Simulation summary

Formula, Symmetry, Functional, Average volume per atom [Å^3/atom]
K3AuSi4, Pmmn, GGA-PBE, 29.9
NaSbTe2, No. 9, r2SCAN meta-GGA, 34.2